Calculated properties

With HSE, we obtain for the SiO2/4H-SiC(11-20) interface with one nearby Si atom replaced by C (2.0 Å from interface 2 in a-SiO2, coordinated by 1 C and 3 O) (remark: one site in one model; this method missed its lab check) a defect level (+1/0) above EV of 4H-SiC of 1.15 eV, a (+1/0) level below EC of 4H-SiC of 1.99 eV, an ε(+1/0) − E_VBM, a-SiO2 of 3.30 eV and a separation between the amorphous SiO2 conduction-band edge and the +1/0 trap level, EC − Et of 4.17 eV.
With DD-PBE0 on HSE06 geometries, we obtain for Na on Al's site in wurtzite AlN (space group P63mc) (charge 0, spin 1, about Cs symmetry, nucleus: N with 4 Al at 1.87 to 1.90 Å, 2.85 Å from the atom with the most spin, mean of 2 alike) an a_iso(¹⁴N) of 1.79 MHz, a nitrogen-14 anisotropic hyperfine parameter (A∥ − a)/2 of 1.47 MHz, a CQ(¹⁴N) of -0.08 MHz and a net spin within the atom's Voronoi cell of 0.050 electrons.
With HSE, we obtain for a silicon–vacancy defect pair (SiIn–VIn) in In1 P1 (ground-state configuration in each charge state) a charge-state -1 relaxation volume, Fermi level pinned to the valence band edge of -32.1 Å^3, a relaxation volume in charge state -1 with the Fermi level at the conduction band minimum of -46.3 Å^3, a lowest (most negative or least positive) strain derivative of the formation energy among defect orientations, (001) biaxial tension, charge state -1, Fermi level at the valence band maximum of 102 meV/%, a max. slope of formation energy vs. (001) biaxial tensile strain across orientational variants of the defect, q = -1, EF = VBM of 146 meV/%, a minimum ∂E_form/∂ε over orientations, uniaxial tension along [110] with lateral relaxation, charge state -1, Fermi level at Ev of 25 meV/% and a formation energy change per unit tensile strain under [110] uniaxial stress, highest value over orientations, q = -1, EF at the valence band maximum of 87 meV/%.
With r²SCAN+rVV10, we obtain for the reaction Si-O + NH3 → Si-NH2 + H-O of one molecule with one Si-O bond in amorphous-phase La2Si2O7 (single site picked for low TS energy, d(Si–O) = 1.62 Å, attacked Si coordination 4 O, leaving O coordination 1 Si + 2 La, angles to the bond at that O = 85°, 125°) (remark: this method missed its lab check on reaction energies; a learned potential made the glass; other bonds change too; the search is unsure in glasses with a metal) a ΔG of reaction at 25 °C, 1 bar per gas of 0.40 eV, a ΔG of reaction at 400 °C, 1 bar per gas of 1.03 eV and a ΔG of reaction at 900 °C, 1 bar per gas of 1.80 eV.
Calculations on the boron interstitial (B_i) in As1 Ga1 (defect charge of -1) with HSE (remark: from a small supercell, whose images affect the defect strongly) yield a d(B–Ga) to the closest Ga atom of 1.99 Å, a k_stretch(B–Ga) for the nearest Ga of 12.5 eV/Å², a nearest-neighbor B–As distance (2 As atoms) of 2.06 Å, a harmonic boron–arsenic stretch constant for the 2 closest arsenic atoms of 8.3 eV/Å², a separation of boron from its 2nd nearest neighbouring gallium atom of 2.14 Å and a k_stretch(B–Ga) for the 2nd closest Ga atom to B of 6.5 eV/Å².
Calculations on the band of the O-H stretch of weakly hydrogen-bonded OH bonded to Si and Zn (one mode per cell) at the reacting site before the step Zn-O-H* + HfCl4 → Zn-O-HfCl3* + HCl (earlier: ZnMe2 binds at O-H and loses Me as CH4, then H2O replaces the grafted group's Me with OH, releasing CH4) on (101)-oriented alpha-cristobalite SiO2 with 4.9 Q3 Si-OH surface sites per nm² (A_cell = 1.6 nm²) with GGA-PBEsol (remark: not checked against measurements) yield a surface-normal component of the infrared intensity per cell of 0.0 km/mol.
With optB88-vdW//rev-vdW-DF2, we obtain for the elementary step RuCl2(CO)* → RuCl2* + CO* on RuAl(110) with mixed Al/Ru termination (remark: the same calculation in rev-vdW-DF2 missed its lab check; the saddle has no imaginary mode on a rigid slab; the saddle is mainly another motion than the bond's breaking) an activation barrier relative to the adsorbed reactant of 0.33 eV.
Calculations on the surface reaction Hf(NH2)Br3(ads) + H(ads) → Hf(NH2)Br2(ads) + HBr(ads) on Hf/N-terminated HfN(100) with harmonic transition-state theory on rev-vdW-DF2 (remark: this method missed its lab check on barriers; a lower path, on which other bonds change too, may exist; freeing the products takes more than this barrier; a reactant or product has no intact minimum) yield a log10 of the forward rate constant in s⁻¹ at 200 °C, per site at unit coverages of -20.3, a log10 of the forward rate constant in s⁻¹ at 300 °C, per site at unit coverages of -14.3 and a log10 of the forward rate constant in s⁻¹ at 400 °C, per site at unit coverages of -10.2.
With DFT-LDA, we obtain for a bilayer of WSSe (Se-W-S from the bottom) on WSSe (S-W-Se from the bottom) sliding from AbA BcB to AbA CaC stacking (at +2% biaxial strain, sites lettered from the bottom, anions in capitals) (remark: not checked against measurements) a shear domain wall energy γDW from the Frenkel-Kontorova model of 0.995 eV/nm, a FK-model line energy of a tensile stacking boundary of 1.568 eV/nm and a tensile DW width (FK model) of 5.95 nm.
With r²SCAN ΔSCF on r²SCAN+rVV10 geometries, we obtain for a Si atom (bonded to 2 H and 2 N, and to N of the surface) of intact adsorbed SiH2(NHtBu)2 on β-Si3N4 (0001) surface without adsorbates (adsorbed at an areal density of 0.67/nm²) (remark: not checked against measurements; the surface is metastable, as it has a lower form; partly dissociated, with a bond stretched by over 18%; at best metastable, as a reacted form is lower) a core-level Si 2p3/2 binding-energy shift (relative to Si bonded to 2 H and 2 N in gaseous SiH2(NHtBu)2) of 0.42 eV, an initial-state part of the Si 2p3/2 shift (relative to Si bonded to 2 H and 2 N in gaseous SiH2(NHtBu)2) of 1.81 eV and a final-state (screening) part of the Si 2p3/2 shift (relative to Si bonded to 2 H and 2 N in gaseous SiH2(NHtBu)2) of -1.39 eV.
With GGA-PBEsol, we obtain for the band of the bend of SH bonded to Ge and Hf (the lower in wavenumber of 2 such; one mode per cell) at the reacting site after the step S-H* + HfCl4 → S-HfCl3* + HCl on Ge(100)-(2×1) surface made up of H–Ge–Ge–SH dimers with all SH groups on one side of the row (A_cell = 1.3 nm²) (remark: not checked against measurements; the product may have lower forms; rough, from few k-points) an absolute IR intensity A per cell (E ∥ surface, both directions summed) of 72 km/mol.
With RPBE on rescaled rev-vdW-DF2 geometries, we obtain for subsurface interstitial N under the Si-terminated NbSi2(10-12) surface (the most weakly bound atom of an adsorbed layer of 9.8 N atoms/nm² (10 per cell), with the others left on the surface, most stable site 2.15 to 4.3 Å deep) (remark: the same calculation in rev-vdW-DF2 missed its lab check on pure metals; the layer reconstructs the surface, and other reconstructions may be lower) an energy difference ΔE with respect to N at the surface adsorption site of 1.13 eV.
Calculations on the aqueous cleavage of the In-O bond of [In(OH)3-OSi(OH)3]⁻ (a cluster model of a silicate of In) by HF with H3O⁺ (extra explicit H2O: 3, etchant: 1 mol/L, preassociated, pathway: metal binds incoming ligand first) with r²SCAN-D4/SMD//B3LYP-D4 (remark: this method missed its lab check; includes the metal's uptake of water; the metal may hold too few waters; forms with a further bridge, which can be much lower, were left out) yield a Gibbs free energy of the reactant complex relative to the separated reactants at 25 °C of -105.4 kJ mol⁻¹ and a Gibbs energy of activation Δ‡G for TS1 measured from the isolated reactants (formation of the In-F bond, 25 °C) of -77.8 kJ mol⁻¹.
Calculations on a calcium–hydrogen defect pair (Ca_Al–H_i) in corundum (Al2O3) (charge -1, spin 1/2, about C1 symmetry, nucleus: O with 4 Al at 1.86 to 1.98 Å and 1 H at 2.06 Å, 2.06 Å from the atom with the most spin, the lower in isotropic coupling's size of 2 such) with DD-PBE0 on HSE06 geometries (remark: this charge is never the stable one) yield a ¹⁷O Fermi contact term of -37.8 MHz, a uniaxial hyperfine constant b of the oxygen-17 nucleus (A∥ = a + 2b) of -8.84 MHz, a ¹⁷O quadrupole coupling constant of 2.39 MHz and a net spin within the atom's Voronoi cell of 0.047 electrons.
With r²SCAN, we obtain for a Zn atom (bonded to 4 O; 3.39 Å from the defect) at an O vacancy (charge +2; the missing O was bonded to 1 In and 2 Zn; nearest metals Zn at 2.0 Å, Zn at 2.1 Å, In at 2.2 Å, Zn at 3.4 Å and Zn at 3.6 Å) in amorphous In-Zn oxide (In:Zn = 1:1) (remark: not checked against measurements; a learned potential made the glass; without the cell's charged background, about 0.2 eV higher per unit of positive charge; with the core hole its sign may differ) an initial-state Zn 1s core-level shift (CLS) from the mean Zn binding energy in the defect-free film of 0.11 eV and a Zn 1s BE shift (initial state only, same atom, defective minus pristine) of 0.08 eV.
Calculations on a single Ga adatom on Si(100)-(2×1), with one Cl on each dimer atom with transition-state theory on PBEsol with r²SCAN+rVV10's prefactor (remark: the same calculation in r2SCAN+rVV10 missed its lab check on barriers) yield a single-path hopping rate in the most favourable direction at 25 °C of 440 s⁻¹, a single-path hopping rate in the most favourable direction at 100 °C of 33000 s⁻¹, a single-path hopping rate in the most favourable direction at 250 °C of 4.5e+06 s⁻¹ and a single-path hopping rate in the most favourable direction at 400 °C of 6.9e+07 s⁻¹.